Calculated properties

CoSi2, type A step (close-packed edge, {100}-type riser) between (111) terraces, fluorite structure, unreconstructed, terrace ending in a whole Si-Co-Si layer, one layer high, from the vicinal (335) surface with terraces 11.9 Å wide, second lowest-energy edge termination in PBEsol at midway chemical potentials, whose least coordinated atom is Si with 5 neighbours, stoichiometric, for the Si atom with 8 neighbours within 2.76 Å; PBEsol; atomic shift from the bulk-truncated position perpendicular to the vicinal plane (positive toward the vacuum) 0.06 Å; mean signed deviation of bond lengths from their bulk values 0.3 %